DFT results

Sc2RePt3Si4 (P-4m2); MACE-MPA-0 (machine-learned potential); shear modulus (Hill average): 40.71 GPa; Young's modulus (Hill average): 113.2 GPa; elastic constant C11: 215.9 GPa; elastic constant C12: 138.1 GPa; elastic constant C13: 156.7 GPa; elastic constant C33: 217.6 GPa